Simulation summary

Q: What does PBEsol on HSE06 geometries give for substitutional Ba on the Hf site next to substitutional S on the O site in m-HfO2 (charge +1, spin 1/2, on the O site with 3 Hf at a mean 2.08 Å, about C1 symmetry, nucleus: Hf with 7 O at 2.09 to 2.27 Å and 1 S at 2.54 Å, 2.54 Å from the atom with the most spin) (remark: this charge is never the stable one)?
A: The net spin on the atom (in its Voronoi cell) is 0.001 electrons.